When the gas-phase reaction Si(CH3)3(N(C(CH3)(NCH3))(CH3)) → HMe-amd + Si(CH2)(CH3)2 (HMe-amd: N,N'-dimethylacetamidine) is calculated with transition-state theory on ωB97M-V//PBE0-D3(BJ) with Lindemann falloff (remark: this method missed its lab check on main-group rates), the log10(k_uni/s⁻¹) at 300 °C, 100 Pa N₂ buffer gas is -11.7.

We ran PBEsol on HSE06 geometries on a vacancy of Ga next to interstitial F in wurtzite GaN in P63mc (charge +1, spin 3/2, about C3v symmetry, nucleus: Ga with 4 N at 1.92 to 1.94 Å, 1.92 Å from the atom with the most spin, mean of 6 alike) (remark: a state with opposed spins is lower; the ground state is unsure; the isotropic part lacks core polarization) and found that its A_iso(⁶⁹Ga) is -31.6 MHz and its dipolar hyperfine coupling T(⁶⁹Ga) (A∥ = A_iso + 2T) is 0.69 MHz.

We ran r2SCAN+rVV10 on the reaction Hf* + CO(g) → Hf(CO)* at a top Hf atom (originally bonded to 6 F) on HfF₄ (100) surface (1.52 nm² cell) (remark: not checked against measurements) and found that its ΔE_uptake of the ligand is -0.56 eV.

We ran LAK + Landauer transport on the asymmetric 33.6° grain boundary (-2 -13 5)/(-3 -3 2) (Σ33) in fcc Ir (remark: the same calculation in r2SCAN missed its lab check) and found that its ASR (area-specific resistance) is 0.729 fΩ m², its mean electron reflection probability for incidence from the (2̄ 1̄3 5) grain is 60.0 %, its mean electron reflection probability for incidence from the (3̄ 3̄ 2) grain is 57.5 % and its G/A (Landauer) is 0.8061 ×10¹⁵ S/m².

When a carbon atom occupying a nitrogen lattice site in AlN (net spin 0 μB at charge +5 and 1 μB at charge +4, in a metastable form at charge +4) is calculated with HISS (remark: it has rearranged away from the named sites; an unsure charge correction; the carrier changes its orbital on the way; such barriers missed their lab check, and real ones can be far lower), the classical hole capture barrier at charge +4 from the configuration coordinate diagram is 0.02 eV and the Marcus activation energy for hole capture by the defect in charge state +4 is 0.02 eV.

When ZnCl₂ on hydroxylated β-Ga₂O₃(010) (5.8 terminal and 5.8 bridging OH per nm²) (coverage 0.73 per nm², intact) is calculated with RPBE-D3//r2SCAN+rVV10 (remark: not checked against measurements; partly dissociated, with a bond stretched by over 18%), the adsorption energy, defined as E(adsorbate/surface) − E(surface) − E(free adsorbate) is -1.57 eV.

When wurtzite GaN doped with 25% La on the cation sites (stress-free, one quasi-random Ga36La12N48 cell, uniform polarization reversal through the layered hexagonal structure) is calculated with r2SCAN+rVV10 (remark: not checked against measurements), the polarization switching barrier is 375.8 meV per formula unit, the energy offset of the reversed-polarization state from the starting state, without dopant migration is 15.2 meV per formula unit and the ½ΔP on switching, c-axis component is 114.0 μC cm⁻².

When MoO2Br2 adsorbed on a full inhibitor layer of acetylacetone (enol) (bound by Hacac → C5H7O2* + ½ H2; 3.3 per nm²) on bare Mo(110) (1.54 nm² cell) is calculated with r2SCAN+rVV10 (remark: it binds more strongly between the inhibitors; the adsorbed precursor is ionized, so this holds only at about one per cell), the minimum O(molecule)–H(inhibitor) distance is 2.40 Å, the vertical distance of the precursor's Mo above the undisturbed layer's highest heavy atom is 2.1 Å and the net QTAIM (Bader) charge of the adsorbed species is -0.53 e.